## monoclinic hafnium oxide, complex formed by a sulfur dopant on an oxygen site and interstitial nitrogen
r²SCAN results
remark: S_O–N_i(-1) can rearrange into a lower defect; S_O–N_i can rearrange into a lower defect; a level of S_O–N_i may be missing
metastable trap level Et − Ev (-/2-): 2.73 eV

## monoclinic ZrO2 [P21/c], Cl on O's site next to Mg on Zr's site
r²SCAN results
metastable trap level Et − Ev (3+/2+): 0.15 eV
metastable trap level Et − Ev (0/-): 0.25 eV